DFT results

r²SCAN+rVV10 run on Si(100)-(2×1):F with one F on each dimer atom, etch step (*Si)SiF3 + HF(g) → *SiH + SiF4(g) (HF breaking the last Si-Si back bond; once the site has reacted with 2 F2; Ge in place of one of the site's Si neighbours), lateral cell area of 1.18 nm² finished: bond length of the newly formed Si–H bond in the product state = 1.48 Å